{"formula": "Cd2SiO4", "sg": "Fddd", "xc": "HSE06+D3", "isotropic shear modulus [GPa]": 47.2, "isotropic Young's modulus [GPa]": 127, "isotropic Poisson's ratio": 0.342, "elastic constant C11 [GPa]": 200, "elastic constant C12 [GPa]": 68.8, "elastic constant C13 [GPa]": 141}